DFT results

[PBEsol on r2SCAN geometries] Al3Sc [Pm-3m], dissolved Fe, rich limits set by the pure elements or spontaneous vacancies, ignoring other compounds (remark: the same calculation in r2SCAN missed its lab check): equilibrium activation energy for diffusion by the Al vacancy mechanism, relative to its most stable site (Al-rich limit) = 3.23 eV, activation energy for Al-vacancy-mediated diffusion at equilibrium under Sc-rich conditions, referenced to the most stable site = 2.60 eV
[optB86b-vdW on r2SCAN geometries] TiAl3 [I4/mmm, no. 139], tantalum impurity atoms dissolved, element-rich limits at μ_i = μ_i(pure element) or where a vacancy formation energy reaches zero, other compounds neglected (remark: the same calculation in r2SCAN missed its lab check; this route is in doubt): activation energy for Al-vacancy-mediated diffusion at equilibrium under Ti-rich conditions, referenced to the most stable site = 2.84 eV, equilibrium activation energy for diffusion by the Al vacancy mechanism, relative to its most stable site (Al-rich limit) = 5.44 eV